Calculated properties

reduced-density amorphous InGaZnO4 (ρ = 5.24 g cm⁻³), Ga atom (with a share of the trapped electrons; neighbours O at 1.84, 1.91 and 1.91 Å; nearest metal In at 2.67 Å; 1.42 Å from the defect) at an O vacancy (charge 0; the missing O was bonded to 1 In, 1 Ga and 1 Zn; nearest metals In at 1.4 Å, Ga at 1.4 Å, Zn at 2.6 Å, Zn at 3.4 Å and Zn at 3.5 Å) by r2SCAN meta-GGA (remark: such values missed their lab check; a learned potential made the glass) → quadrupole coupling C_Q of ⁷¹Ga -17.0 MHz, field-gradient asymmetry η 0.66